Computed values

H at an interstitial site adjacent to a Si-on-Zr substitution in monoclinic ZrO₂ [No. 14] (in its lowest form at each charge) was studied in HSE06 (remark: not checked against measurements), where its transition level above the valence band top at a hydrostatic volume change of -1.5% (+1/-1) equals 3.584 eV, its transition level above the valence band top at a hydrostatic volume change of +1.5% (+1/-1) equals 3.525 eV, its transition level above the valence band top at -2% biaxial strain in the (001) plane (+1/-1) equals 3.831 eV, its transition level above the valence band top at +2% biaxial strain in the (001) plane (+1/-1) equals 3.407 eV, its transition level above the valence band top at -1% strain under uniaxial stress along [100] (+1/-1) equals 3.625 eV and its transition level above the valence band top at +1% strain under uniaxial stress along [100] (+1/-1) equals 3.463 eV. A Sn-on-Mg substitution in periclase (MgO) (in its lowest form at each charge) was studied in HSE06 (remark: not checked against measurements), where its transition level above the valence band top at a hydrostatic volume change of -1.5% (+2/0) equals 4.563 eV, its transition level above the valence band top at a hydrostatic volume change of +1.5% (+2/0) equals 4.423 eV, its transition level above the valence band top at -2% biaxial strain in the (001) plane (+2/0) equals 4.582 eV, its transition level above the valence band top at +2% biaxial strain in the (001) plane (+2/0) equals 4.352 eV, its transition level above the valence band top at -1% strain under uniaxial stress along [110] (+2/0) equals 4.490 eV and its transition level above the valence band top at +1% strain under uniaxial stress along [110] (+2/0) equals 4.416 eV. Al on Si's site next to Al on Si's site in diamond cubic Si [Fd-3m] (in its lowest form at each charge) was studied in HSE06 (remark: the pair may not be bound), where its transition level above the valence band top at a hydrostatic volume change of -1.5% (-1/-2) equals 1.044 eV, its transition level above the valence band top at a hydrostatic volume change of +1.5% (-1/-2) equals 1.050 eV, its transition level above the valence band top at -1% strain under uniaxial stress along [110] in the most favourable orientation (-1/-2) equals 1.003 eV and its transition level above the valence band top at +1% strain under uniaxial stress along [110] in the most favourable orientation (-1/-2) equals 1.033 eV. Within HSE06, Mn on Hf's site in monoclinic HfO2 [P21/c] (in its lowest form at each charge) (remark: the supercell may bias an open shell's anisotropy; not checked against measurements) is found to have a transition level above the valence band top at a hydrostatic volume change of -1.5% (-1/-2) of 2.936 eV, a transition level above the valence band top at a hydrostatic volume change of +1.5% (-1/-2) of 2.753 eV, a transition level above the valence band top at +2% biaxial strain in the (001) plane (-1/-2) of 2.606 eV, a transition level above the valence band top at -1% strain under uniaxial stress along [100] (-1/-2) of 2.903 eV and a transition level above the valence band top at +1% strain under uniaxial stress along [100] (-1/-2) of 2.777 eV. A C-on-N substitution adjacent to a B-on-Al substitution in 2H-AlN (in its lowest form at each charge) was studied in HSE06 (remark: not checked against measurements), where its transition level above the valence band top at a hydrostatic volume change of -1.5% (+2/0) equals 1.058 eV, its transition level above the valence band top at a hydrostatic volume change of +1.5% (+2/0) equals 1.175 eV, its transition level above the valence band top at +2% biaxial strain in the (001) plane (+2/0) equals 0.950 eV, its transition level above the valence band top at -1% strain under uniaxial stress along [100] in the most favourable orientation (+2/0) equals 1.180 eV and its transition level above the valence band top at +1% strain under uniaxial stress along [100] in the most favourable orientation (+2/0) equals 1.095 eV. Within HSE06, a Co-on-Hf substitution in HfZrO₄ [No. 7] (an ordered alloy, in its lowest form at each charge) (remark: the supercell may bias an open shell's anisotropy; not checked against measurements) is found to have a transition level above the valence band top at a hydrostatic volume change of -1.5% (-1/-2) of 2.073 eV, a transition level above the valence band top at a hydrostatic volume change of +1.5% (-1/-2) of 1.929 eV, a transition level above the valence band top at -2% biaxial strain in the (001) plane (-1/-2) of 2.116 eV, a transition level above the valence band top at +2% biaxial strain in the (001) plane (-1/-2) of 1.905 eV, a transition level above the valence band top at -1% strain under uniaxial stress along [100] (-1/-2) of 1.969 eV and a transition level above the valence band top at +1% strain under uniaxial stress along [100] (-1/-2) of 2.026 eV. F on N's site next to interstitial H in wurtzite GaN [P63mc] (in its lowest form at each charge) was studied in HSE06 (remark: the pair may not be bound; not checked against measurements), where its transition level above the valence band top at a hydrostatic volume change of -1.5% (+3/+1) equals 1.154 eV, its transition level above the valence band top at a hydrostatic volume change of +1.5% (+3/+1) equals 1.232 eV, its transition level above the valence band top at -2% biaxial strain in the (001) plane (+3/+1) equals 1.038 eV, its transition level above the valence band top at +2% biaxial strain in the (001) plane (+3/+1) equals 1.214 eV, its transition level above the valence band top at -1% strain under uniaxial stress along [100] in the most favourable orientation (+3/+1) equals 1.106 eV and its transition level above the valence band top at +1% strain under uniaxial stress along [100] in the most favourable orientation (+3/+1) equals 1.169 eV. A Co-on-Al substitution in cubic AlAs (in its lowest form at each charge) was studied in HSE06 (remark: not checked against measurements), where its transition level above the valence band top at a hydrostatic volume change of -1.5% (0/-1) equals 0.264 eV, its transition level above the valence band top at a hydrostatic volume change of +1.5% (0/-1) equals 0.246 eV, its transition level above the valence band top at -2% biaxial strain in the (001) plane in the most favourable orientation (0/-1) equals 0.271 eV, its transition level above the valence band top at +2% biaxial strain in the (001) plane in the most favourable orientation (0/-1) equals 0.209 eV, its transition level above the valence band top at -1% strain under uniaxial stress along [110] in the most favourable orientation (0/-1) equals 0.247 eV and its transition level above the valence band top at +1% strain under uniaxial stress along [110] in the most favourable orientation (0/-1) equals 0.242 eV. H at an interstitial site adjacent to a vacancy on the Al sublattice in theta-Al₂O₃ (in its lowest form at each charge) was studied in HSE06 (remark: the supercell may bias an open shell's anisotropy; not checked against measurements), where its transition level above the valence band top at a hydrostatic volume change of -1.5% (0/-1) equals 0.991 eV, its transition level above the valence band top at a hydrostatic volume change of +1.5% (0/-1) equals 1.071 eV, its transition level above the valence band top at -2% biaxial strain in the (001) plane (0/-1) equals 0.876 eV, its transition level above the valence band top at +2% biaxial strain in the (001) plane (0/-1) equals 1.205 eV, its transition level above the valence band top at -1% strain under uniaxial stress along [100] (0/-1) equals 0.993 eV and its transition level above the valence band top at +1% strain under uniaxial stress along [100] (0/-1) equals 1.070 eV. Within HSE06, a Cu-on-Ga substitution in ZB GaAs (in its lowest form at each charge) is found to have a transition level above the valence band top at a hydrostatic volume change of -1.5% (0/-1) of 0.157 eV, a transition level above the valence band top at a hydrostatic volume change of +1.5% (0/-1) of 0.158 eV, a transition level above the valence band top at -2% biaxial strain in the (001) plane in the most favourable orientation (0/-1) of 0.151 eV, a transition level above the valence band top at -1% strain under uniaxial stress along [110] in the most favourable orientation (0/-1) of 0.080 eV and a transition level above the valence band top at +1% strain under uniaxial stress along [110] in the most favourable orientation (0/-1) of 0.143 eV. Within HSE06, H at an interstitial site adjacent to a B-on-Si substitution in HfSiO₄ [No. 141] (in its lowest form at each charge) (remark: the pair may not be bound; not checked against measurements) is found to have a transition level above the valence band top at a hydrostatic volume change of -1.5% (0/-2) of 5.830 eV, a transition level above the valence band top at a hydrostatic volume change of +1.5% (0/-2) of 5.705 eV, a transition level above the valence band top at -2% biaxial strain in the (001) plane (0/-2) of 5.784 eV, a transition level above the valence band top at +2% biaxial strain in the (001) plane (0/-2) of 5.739 eV, a transition level above the valence band top at -1% strain under uniaxial stress along [100] in the most favourable orientation (0/-2) of 5.776 eV and a transition level above the valence band top at +1% strain under uniaxial stress along [100] in the most favourable orientation (0/-2) of 5.765 eV. Within HSE06, a C-on-O substitution adjacent to a C-on-O substitution in monoclinic Ga₂O₃ (in its lowest form at each charge) (remark: the supercell may bias an open shell's anisotropy; its two charges lie on unlike sites or axes; not checked against measurements) is found to have a transition level above the valence band top at a hydrostatic volume change of -1.5% (+1/-1) of 2.931 eV, a transition level above the valence band top at a hydrostatic volume change of +1.5% (+1/-1) of 2.910 eV, a transition level above the valence band top at -2% biaxial strain in the (001) plane (+1/-1) of 3.118 eV, a transition level above the valence band top at -1% strain under uniaxial stress along [100] (+1/-1) of 2.989 eV and a transition level above the valence band top at +1% strain under uniaxial stress along [100] (+1/-1) of 2.850 eV. A Zn-on-Si substitution in 4H-SiC [No. 186] (in its lowest form at each charge) was studied in HSE06 (remark: the spin is unsure; not checked against measurements), where its transition level above the valence band top at a hydrostatic volume change of -1.5% (0/-1) equals 0.824 eV, its transition level above the valence band top at a hydrostatic volume change of +1.5% (0/-1) equals 0.807 eV, its transition level above the valence band top at -2% biaxial strain in the (001) plane (0/-1) equals 0.846 eV, its transition level above the valence band top at +2% biaxial strain in the (001) plane (0/-1) equals 0.621 eV, its transition level above the valence band top at -1% strain under uniaxial stress along [100] in the most favourable orientation (0/-1) equals 0.745 eV and its transition level above the valence band top at +1% strain under uniaxial stress along [100] in the most favourable orientation (0/-1) equals 0.727 eV. B on Si's site next to interstitial Cu in α-quartz SiO2 [P3221] (in its lowest form at each charge) was studied in HSE06 (remark: the supercell may bias an open shell's anisotropy; not checked against measurements), where its transition level above the valence band top at a hydrostatic volume change of -1.5% (+1/0) equals 2.746 eV, its transition level above the valence band top at a hydrostatic volume change of +1.5% (+1/0) equals 2.707 eV, its transition level above the valence band top at -2% biaxial strain in the (001) plane (+1/0) equals 2.756 eV, its transition level above the valence band top at +2% biaxial strain in the (001) plane (+1/0) equals 2.681 eV, its transition level above the valence band top at -1% strain under uniaxial stress along [100] in the most favourable orientation (+1/0) equals 2.737 eV and its transition level above the valence band top at +1% strain under uniaxial stress along [100] in the most favourable orientation (+1/0) equals 2.711 eV. Within HSE06, a N-on-O substitution adjacent to a N-on-O substitution in anatase TiO₂ [No. 141] (in its lowest form at each charge) (remark: the pair may not be bound; its two charges lie on unlike sites or axes; not checked against measurements) is found to have a transition level above the valence band top at a hydrostatic volume change of -1.5% (+2/-2) of 2.949 eV, a transition level above the valence band top at -2% biaxial strain in the (001) plane (+2/-2) of 3.061 eV and a transition level above the valence band top at -1% strain under uniaxial stress along [100] in the most favourable orientation (+2/-2) of 3.022 eV. H at an interstitial site adjacent to a C-on-As substitution in cubic BAs (in its lowest form at each charge) was studied in HSE06 (remark: not checked against measurements), where its transition level above the valence band top at a hydrostatic volume change of -1.5% (0/-1) equals 1.211 eV, its transition level above the valence band top at a hydrostatic volume change of +1.5% (0/-1) equals 1.173 eV, its transition level above the valence band top at -2% biaxial strain in the (001) plane in the most favourable orientation (0/-1) equals 1.110 eV, its transition level above the valence band top at +2% biaxial strain in the (001) plane in the most favourable orientation (0/-1) equals 0.949 eV, its transition level above the valence band top at -1% strain under uniaxial stress along [110] in the most favourable orientation (0/-1) equals 1.100 eV and its transition level above the valence band top at +1% strain under uniaxial stress along [110] in the most favourable orientation (0/-1) equals 1.102 eV.